DFT results

formula  space group  system  theory  PM-phase electronic gap within DMFT [eV]  max. long-lived local moment m$_z$ (DMFT, PM phase) [μB]  maximum instantaneous local moment along a single axis (DMFT) [μB]  experiment
CoGa$_2$O$_4$ (cobalt gallate)  P4$_1$22  double counting: following, bands: pbesol, kelvin: 600  PBEsol+DMFT at 600 K, paramagnetic  2.76  2.87  2.89  CoGa2O4 (Fd-3m): optical gap 3.55 eV (single crystal, melt-grown bulk, ellipsometry)